## pseudomorphic W on Pd(110)
r2SCAN+rVV10 results
biaxial misfit strain (positive if stretched) (against fcc (110) at the same volume per atom): -2.3 %

## Fe lattice-matched in-plane to an Au(110) substrate
r2SCAN+rVV10 results
biaxial misfit strain (positive if stretched) (against fcc (110) at the same volume per atom): 14.0 %

## Fe lattice-matched in-plane to an W(100) substrate
r2SCAN+rVV10 results
biaxial misfit strain (positive if stretched) (against its own bcc (100)): 10.7 %

## Ir lattice-matched in-plane to an W(100) substrate
r2SCAN+rVV10 results
biaxial misfit strain (positive if stretched) (against its own fcc (100)): 16.6 %
biaxial misfit strain (positive if stretched) (against bcc (100) at the same volume per atom): 3.9 %

## Ir lattice-matched in-plane to an Cu(111) substrate
r2SCAN+rVV10 results
biaxial misfit strain (positive if stretched) (against its own fcc (111)): -7.1 %

## Pt lattice-matched in-plane to an Pd(111) substrate
r2SCAN+rVV10 results
biaxial misfit strain (positive if stretched) (against its own fcc (111)): -0.9 %

## pseudomorphic Ru on Cu(110)
r2SCAN+rVV10 results
biaxial misfit strain (positive if stretched) (against fcc (110) at the same volume per atom): -5.5 %

## Pb lattice-matched in-plane to an Zr(0001) substrate
r2SCAN+rVV10 results
biaxial misfit strain (positive if stretched) (against its own fcc (111)): -7.7 %

## Re lattice-matched in-plane to an Cu(100) substrate
r2SCAN+rVV10 results
biaxial misfit strain (positive if stretched) (against fcc (100) at the same volume per atom): -8.2 %

## Mo lattice-matched in-plane to an Nb(100) substrate
r2SCAN+rVV10 results
biaxial misfit strain (positive if stretched) (against its own bcc (100)): 4.8 %

## Ag lattice-matched in-plane to an Os(0001) substrate
r2SCAN+rVV10 results
biaxial misfit strain (positive if stretched) (against its own fcc (111)): -5.3 %

## Ir lattice-matched in-plane to an Au(111) substrate
r2SCAN+rVV10 results
biaxial misfit strain (positive if stretched) (against its own fcc (111)): 7.0 %